We ran PBEsol on a Fe3Pt(0001) slab in P6_3/mmc (10.6 Å film) and found that its net magnetic moment is 2.10 μB per atom.
When the Hg_{Al} defect (site 3 of 4) in GaAl2N2As in P3m1 (1 in 16) is calculated with optB86b-vdW (remark: doubtful: it includes the strain energy of another functional's geometry), the substitution energy is 3.42 eV.
We ran PBEsol on a Zr3CoGe2(001) slab in Pnma (10.4 Å film) and found that its density of states within about 0.2 eV of the Fermi level is 0.827 states/eV per atom.
We ran HSE06 on the (001) surface of BeP2 in P41212 (8.5 Å film) and found that its surface energy is 0.80 J/m².
We ran PBEsol+D3(BJ) on ordered Sr0.5Ca0.5Ga2 in F-43m (remark: doubtful) and found that its density of states within about 0.4 eV of the Fermi level is 0.547 states/eV per atom.
When V3W in P4/mmm is calculated with r2SCAN, the density of states within about 0.4 eV of the Fermi level is 1.304 states/eV per atom.
We ran PBEsol+SOC on Zr-site vanadium in zircon-type ZrSiO4 (1 in 8) and found that its net spin moment of the cell is 0.999 μB, its largest spin moment on one atom is 0.993 μB and its largest orbital moment on one atom, in size is 0.033 μB.
When a FeCo3(100) slab in I4/mmm (8.7 Å film) is calculated with HSE06, the computed band gap is 0.00 eV.
When PbRuTeO6 in P312 is calculated with PBEsol (remark: without LO-TO splitting), the highest zone-center phonon frequency is 634 cm⁻¹.
When the Al_{Ge} defect (next to 4 Sn) in SnGe2 in I-4m2 (1 in 20) is calculated with rev-vdW-DF2, the density of states within about 0.4 eV of the Fermi level is 0.161 states/eV per atom.
We ran PBEsol on the (110) surface of SnGe2Si2 in C2/m (8.0 Å film, hydrogen-capped) and found that its computed band gap is 1.45 eV.
When the neutral V_{Ti} defect (site 1 of 2) in ordered Hf0.2Zr0.4Ti0.4N in I4mm (50-atom cell, from the pure elements) is calculated with HSE06 (remark: doubtful: it includes the strain energy of another functional's geometry), the formation energy is 1.80 eV.
When the Si_{Ge} defect in rock salt ThGe (1 in 16) is calculated with r2SCAN, the lattice constant a is 6.088 Å, the mean distance from the doped site to its 6 nearest neighbours is 3.034 Å and the change in volume per atom is -0.107 %.
We ran TASK on the neutral V_{Zr} defect in Mg2ZrO4 in C2/m (42-atom cell) and found that its net spin moment of the cell is 4 μB and its largest spin moment on one atom is 0.724 μB.
We ran LDA on an YNi2Zn4(001) slab in P4_2/mnm (10.1 Å film) and found that its work function is 4.49 eV.
We ran LAK on CaYO4 in Cm (remark: doubtful: the average over energy may be far from the value at the Fermi level itself, and can even change the other way) and found that its density of states within about 0.4 eV of the Fermi level is 0.905 states/eV per atom.